We ran HSE06 on CrS (P63/mmc) (remark: not the ground state) and found that its calculated electronic band gap is 0.0 eV.

We ran optB88-vdW on hexagonal WSi2 (P6222) (+1% uniaxial strain along [1-100]) and found that its calculated electronic band gap is 0.0 eV. When WSi2 (hexagonal, P6222) is measured, the band gap is 0.4 eV (film, from temperature dependence of resistivity, resistivity versus temperature).

When PbSc2GeO6 (R3) is calculated with HSE06, the calculated electronic band gap is 3.5 eV.

When Hf2Se (P63/mmc) is calculated with HISS, the calculated electronic band gap is 0.0 eV.